DFT results

Within PBE, a TaNbC2(11-20) slab (R-3m) (t_film = 9.4 Å) is found to have a work function φ of 4.00 eV.
Within PBE, a RuNiSi4(100) slab (C2/m) (t_film = 12.5 Å) is found to have a work function φ of 4.96 eV.
a HfNbN2(11-20) slab (P-6m2) (t_film = 9.1 Å) was studied in PBE, where its work function φ equals 3.99 eV.
Within LDA, the (001) surface of MnS2 (Pa-3) (11.0 Å film) is found to have a work function φ of 5.13 eV.
Within PBE, Ga substituting for Sn in a sheet of ZrSnS4 (25% Ga) is found to have a work function φ of 6.69 eV.
Within AM05, the (11-20) surface of CaMg (R-3m) (3.7 Å film) is found to have a work function φ of 1.77 eV.
a B1 ScN(110) slab (t_film = 4.7 Å) was studied in LDA, where its work function φ equals 3.67 eV.
a PtNiGe2(100) slab (Pmn2_1) (t_film = 5.4 Å) was studied in r2SCAN, where its work function φ equals 4.65 eV.
A two-dimensional structure of TaSnS4 (P2/m) (1L) was studied in r2SCAN+D3(BJ) (remark: doubtful), where its work function φ equals 5.51 eV.
Within PBE, a PdIr(10-11) slab (R-3m) (t_film = 7.1 Å) is found to have a work function φ of 5.12 eV.
a FeSi-type PtAl(001) slab (t_film = 9.8 Å) was studied in WC, where its work function φ equals 4.59 eV.
Within r2SCAN+rVV10, a CoRhAl2(110) slab (P4/mmm) (t_film = 4.2 Å) (remark: doubtful) is found to have a work function φ of 4.71 eV.
When PtSi (Pnma) is measured, the work function is 5.4 eV (approximate mid-value of reported values). a MnP-type PtSi(001) slab (t_film = 9.0 Å) was studied in PBE, where its work function φ equals 4.80 eV.
A two-dimensional structure of CdI2-type FeBr2 (N = 2 layers) was studied in rev-vdW-DF2, where its work function φ equals 5.42 eV.
The (010) surface of PbGeO4 (Cmmm) (3.4 Å film) was studied in PBE, where its work function φ equals 6.01 eV.
Within r2SCAN+rVV10, a (100)-oriented film of LaNi2Si2 (ca. 8 Å thick, in the ordered crystal's own setting) is found to have a work function φ of 3.82 eV.